Simulation summary

formula & case & theory & remark & ΔBE(O 1s) relative to the O mean in the defect-free film [eV] \\
\hline
amorphous InGaZnO4 of low density (5.53 g/cm³) & O atom (neighbours Zn at 1.91 Å (which has 4 O), Zn at 2.04 Å (4 O), In at 2.18 Å (6 O), In at 2.25 Å (5 O)), defect-free, quenched sample 1 & HSE06 ΔSCF on r²SCAN geometries & not checked against measurements; a learned potential made the glass & -0.35 \\